First-principles data

At the rev-vdW-DF2 level, alpha-Sm shows a longitudinal wave velocity vl of 3.03 km s⁻¹, a vT of 1.75 km s⁻¹ and a ΘD of 181 K. In the lab, it shows a longitudinal speed of sound of 2.89 km/s, a transverse speed of sound of 1.618 km/s (293 K) and a Debye temperature of 169 K (α, 0 K, from elastic constants).
According to DFT-PBE, monoclinic V2NaO4 (C2/c) has a longitudinal wave velocity vl of 5.86 km s⁻¹, a vT of 3.20 km s⁻¹ and a ΘD of 413 K.